Compound, Space group, Functional, Result
La3AlS6, Cmc21, DFT-HSE06, calculated band gap 3.09 eV
Ag7CdCr8Hf8S32 (101), Fmm2, DFT-r2SCAN, surface energy 0.63 J/m2